First-principles data

1. MgO, native O interstitial (O_i), charge -1, spin 1/2, about D3d symmetry, nucleus: Mg with 6 O at 1.85 to 2.25 Å, 1.85 Å from the atom with the most spin, mean of 6 alike: r²SCAN on HSE06 geometries (remark: this charge is never the stable one) ²⁵Mg quadrupolar coupling constant CQ -19.0 MHz, atomic spin population (Voronoi partitioning) -0.003 electrons
2. low quartz (SiO2), N–Mg defect pair (N_O–Mg_Si), charge +2, spin 1/2, about C1 symmetry, nucleus: Mg with 4 O at 1.82 to 2.14 Å, part of the defect, 2.88 Å from the atom with the most spin: HSE06 (remark: the sign means little, as η is near 1) ²⁵Mg quadrupolar coupling constant CQ 17.1 MHz, quadrupole asymmetry parameter 0.99